Simulation summary

At the WC level, ordered Mg0.5Cd0.5Te (P3m1, trigonal) (ε_biax = -0.75% in the (0001) plane) shows a conduction-band effective mass of 0.11 m_0.